r2SCAN gives Hf2ZrNiPd3As4 [Pm] an electrons per atom (filled shells, Hf 5d) of 3.0, a band centre from the Fermi level (filled shells, Hf 5d) of -3.28 eV, an electrons per atom (filled shells, Zr 4d) of 3.1, a band centre from the Fermi level (filled shells, Zr 4d) of -2.97 eV, an electrons per atom (filled shells, Ni 3d) of 8.9 and a band centre from the Fermi level (filled shells, Ni 3d) of -2.07 eV.
r2SCAN predicts that HfGa2Al intermetallic [I-4m2] has a resistivity times mean free path along worst axis of 16.6 ×10⁻¹⁶ Ω m².
HSE06 predicts that Hf2FeP2 [P63/mmc] has a calculated band gap of 0.0 eV.
r2SCAN gives Sc6Cu2O [P21/c] a resistivity times mean free path along worst axis of 508 ×10⁻¹⁶ Ω m².
r²SCAN+rVV10 predicts that silver bismuth indium selenide (AgBiIn4Se8) [R3m] has an interband ε2 (0.5 eV) of 2.6, an interband ε2 (0.75 eV) of 1.4, an interband ε2 (1 eV) of 0.98, an interband ε2 (1.25 eV) of 0.97, an interband ε2 (1.5 eV) of 2.0 and an interband ε2 (2 eV) of 3.4.
r2SCAN predicts that Zr3Pd2Zn7 intermetallic [R-3m] has a states at the Fermi level per eV per atom of its element (Zr 4d) of 1.24, a states at the Fermi level per eV per atom of its element (Pd 4d) of 0.22 and a states at the Fermi level per eV per atom of its element (Zn 3d) of 0.015.
r2SCAN gives potassium copper titanium selenide (KCuTiSe3) [P2_1/m] a nearest neighbours (Cu–Se) of 2.38 Å, a nearest neighbours (Ti–Se) of 2.50 Å and a nearest neighbours (K–Se) of 3.27 Å.
r²SCAN+rVV10 gives thallium cadmium bromide (TlCdBr3) [Pnma] an electron mass (along b) of 0.52 m_e, an electron mass (along c) of 0.70 m_e and an electron mass (along a) of 0.95 m_e.
HSE06 predicts that Rb2Na4ZnSn2 intermetallic [C2/m] has a calculated band gap of 0.0 eV.
r2SCAN predicts that Ag3Zn6Ga2 intermetallic [C2/m] has a formation energy of 0.1 eV/atom.
r²SCAN+U gives cesium thallium plutonium chloride (CsTlPuCl6) [Cc] a sizes of spin moments (with spin-orbit coupling, Pu) of 3.67 μB and a net spin moment (with spin-orbit coupling) of 3.86 μB per formula unit.
r²SCAN+rVV10 gives the 99Ru Mössbauer resonance in lanthanum ruthenium telluride (La3RuTe2) [I4/mmm] an isomer shift against Ru metal (Ru) of 0.27 mm/s, a quadrupole coupling (Ru) of 1.27 mm/s, a field gradient Vzz (Ru) of 16.4 ×10²¹ V/m² and a field gradient's asymmetry (Ru) of 0.00.
r2SCAN predicts that Hf2ZnN [Cmcm] has a nearest neighbours (Hf–N) of 2.19 Å and a nearest neighbours (Zn–Zn) of 2.55 Å.
r2SCAN gives Sr2Ag3Ga5 [Ibam] a mean Bader basin volume (Sr) of 19.5 Å³, a mean Bader basin volume (Ag) of 24.1 Å³ and a mean Bader basin volume (Ga) of 20.8 Å³.
r2SCAN predicts that LaIr2Zn3 intermetallic [P6/mmm] has an electrons per atom (filled shells, Zn 3d) of 9.9 and a band centre from the Fermi level (filled shells, Zn 3d) of -7.46 eV.
r2SCAN gives YPt5 intermetallic [P6/mmm] a unscreened plasma energy of free electrons of 5.41 eV, a least unscreened plasma energy over polarisations of 4.76 eV, a lowest plasmon of 21.32 eV, a plasmonic quality −ε1/ε2 at 633 nm of 0.33, a sunlight absorbed by an opaque piece of 32 % and a daylight through a 10 nm film of 20 %.
r2SCAN predicts that barium europium tungsten oxide (Ba2EuWO6) [R-3] has a net magnetic moment of 0.7 μB/atom.
r2SCAN gives zirconium niobium germanide (Zr2NbGe2) [P4/mbm] an elastic constant (C11) of 285 GPa, an elastic constant (C12) of 95.9 GPa, an elastic constant (C13) of 92.1 GPa, an elastic constant (C33) of 230 GPa, an elastic constant (C44) of 112 GPa and an elastic constant (C66) of 92.7 GPa.
r²SCAN+rVV10 predicts that Ba3SiI2 [Fddd] has a calculated least direct gap of 0.28 eV and a calculated band gap with spin-orbit coupling of 0.27 eV.
r2SCAN predicts that Ti5As3N [P6_3/mcm] has a mean Bader basin volume (Ti) of 10.1 Å³, a mean Bader basin volume (As) of 21.8 Å³ and a mean Bader basin volume (N) of 11.0 Å³.
r2SCAN gives Ti6C3ON2 [C2/m] a reflectance (450 nm) of 31 %, a reflectance (550 nm) of 29 %, a reflectance (633 nm) of 36 % and a reflectance (650 nm) of 39 %.
r²SCAN+rVV10 predicts that C13H15Cl2NO [P2_1] has a calculated least direct gap of 4.39 eV.
r2SCAN predicts that potassium lithium cadmium oxide (KLiCdO2) [C2/m] has a mean Bader basin volume (K) of 18.4 Å³, a mean Bader basin volume (Li) of 3.0 Å³, a mean Bader basin volume (Cd) of 18.0 Å³ and a mean Bader basin volume (O) of 16.8 Å³.
r²SCAN+rVV10 gives La5Si5I3 [C2/m] an electrons per atom (filled shells, I 5p) of 5.2 and a band centre from the Fermi level (filled shells, I 5p) of -4.44 eV.
r²SCAN+rVV10 gives K3BP2 [C2/c] a mean Bader basin volume (K) of 22.9 Å³, a mean Bader basin volume (B) of 18.7 Å³ and a mean Bader basin volume (P) of 40.6 Å³.
r²SCAN+rVV10 predicts that K6InTe4Cl [P6_3mc] has a hole mass (in the ab plane) of 3.0 m_e and a hole mass (along c) of 0.59 m_e.
r²SCAN+rVV10 predicts that potassium silver tin chloride (KAgSn2Cl6) [P1] has a field gradient Vzz (K) of 1.28 ×10²¹ V/m², a field gradient's asymmetry (K) of 0.67, a quadrupole coupling size (K) of 1.87 MHz, a highest NQR line (K) of 1.00 MHz, a field gradient Vzz (Ag) of 6.52 ×10²¹ V/m² and a field gradient's asymmetry (Ag) of 0.23.
r2SCAN predicts that HfZrCuZn intermetallic [F-43m] has a wavelength (dip in reflectance) of 420 nm and a reflectance (dip in reflectance) of 42 %.
r2SCAN predicts that BaPdCuSn2 intermetallic [I-4m2] has a reflectance (450 nm) of 43 %, a reflectance (550 nm) of 42 %, a reflectance (633 nm) of 48 % and a reflectance (650 nm) of 50 %.
r²SCAN+rVV10 gives Cu3Ga3Te4Se2 [C2] a distance to the next valence band of 0.00 eV.
r2SCAN predicts that lanthanum zinc oxide (La4Zn2O) [I4/mmm] has an interband ε2 (3 eV) of 7.7 and an interband ε2 (5 eV) of 4.0.
r2SCAN predicts that ScPdAgAu intermetallic [I-4m2] has a field gradient Vzz (Sc) of -1.18 ×10²¹ V/m², a field gradient's asymmetry (Sc) of 0.00, a quadrupole coupling size (Sc) of 6.25 MHz, a highest NQR line (Sc) of 1.34 MHz, a field gradient Vzz (Pd) of 1.48 ×10²¹ V/m² and a field gradient's asymmetry (Pd) of 0.00.